A neutral N_Al center in InGaAl2N4 [P-42m, no. 111] (supercell of 32 atoms) was studied in PBE0@PBE, where its calculated widest gap in the density of states around EF equals 2.171 eV.
Al substituting for Sn (site 5 of 6) in Sn6Ge3Si5 [P1] (1 in 12) was studied in r2SCAN, where its a-axis lattice constant equals 4.126 Å, its lattice constant b equals 9.531 Å, its c lattice constant equals 10.26 Å, its ⟨dNN⟩ (dopant site, 4-fold coordination) equals 2.626 Å and its volume change per atom equals -1.482 %.
The (110) facet of chalcopyrite MgSnAs2 [I-42d, no. 122] (8.6 Å thick layer) was studied in PBE+D3 (remark: doubtful: it includes the strain energy of another functional's geometry), where its surface energy per unit area equals 0.73 J/m².
The (010) facet of Fe2SbAsS2 [Pc, no. 7] (17.4 Å thick layer) was studied in PBE (remark: doubtful), where its surface energy per unit area equals 0.96 J/m².
Within PBEsol, a Mn_Fe center in FeCoB2 [P2_1/m, no. 11] (doped with 25% manganese) is found to have an a-axis lattice constant of 3.931 Å, a lattice constant b of 3.004 Å, a c lattice constant of 5.198 Å, a ⟨dNN⟩ (dopant site, 7-fold coordination) of 2.126 Å and a volume change per atom of 0.603 %.
TiPBr [P3m1, no. 156] was studied in PET-OMat-S+D3(BJ) (machine-learned potential), where its C44 equals 12.37 GPa and its polycrystalline Poisson's ratio ν (Hill average) equals 0.234.
Within LDA, the (110) facet of chalcopyrite copper aluminum disulfide (7.4 Å thick layer) (remark: doubtful: it includes the strain energy of another functional's geometry) is found to have a surface energy per unit area of 0.75 J/m².
As measured, bulk SnSe2 (phase not stated) has a band gap of 1.0 eV (single crystal, indirect, forbidden transitions, optical absorption). Within HSE06@PBE, the (110) surface of SnSe2 [I-42d] (10.2 Å film) is found to have a calculated bandgap energy of 1.96 eV.
Within PBE, the (010) facet of Sn3Te2 [P2_1/m, no. 11] (4.0 Å thick layer) is found to have an ionization energy of 4.63 eV.
Within PBE, a Br_S center (site 4 of 5) in TaSn2S5Se [P3m1, no. 156] (1 out of 20) (remark: doubtful: it includes the strain energy of another functional's geometry) is found to have a substitution energy of -0.29 eV.
The (110) surface of VMn [Pm-3m] (6.1 Å film) was studied in LDA (remark: doubtful), where its electron work function equals 5.13 eV.
Within PBEsol, a two-dimensional structure of Sn3GeTe4Se4 is found to have an E_form of -0.11 eV atom⁻¹.
A neutral Na_Ti center in O3-NaTiO2 (supercell of 28 atoms) was studied in PBE, where its mean radial displacement of the defect's first coordination shell (positive outward) equals 0.165 Å and its maximum change in position of a host atom equals 0.189 Å.
Within optB88-vdW, a Br_Te center in Bi2TeI [R-3m, no. 166] (doped with 12.5% bromine) (remark: doubtful) is found to have a total magnetic moment per cell of 0.000 Bohr magnetons and a largest single-site spin moment (m_max) of 0.000 Bohr magnetons.
Within r2SCAN, the (11-20) facet of SrZn2Sb2 [P-3m1, no. 164] (6.7 Å thick layer) is found to have an ionization energy of 3.88 eV.
A neutral Te_Se center in NbWSe2Te2 [P-6m2, no. 187] (supercell of 24 atoms) was studied in rVV10 (remark: doubtful), where its density of states N(E) averaged over approximately EF ± 0.4 eV equals 0.501 states/eV per atom.